Computed values

Compound  System  Method  Shortest Zn–Ir interatomic distance [angstrom]  net atomic charge of the Zn solute from Bader analysis [e]  Solute-induced expansion normal to the boundary (relative to the clean boundary) [angstrom]
Zn in fcc Ir (at the Σ3 (111)[11̄0] coherent twin STGB)  substituting for Ir, 3.12 solute atoms per nm²  r2SCAN meta-GGA  2.71  0.68  -0.01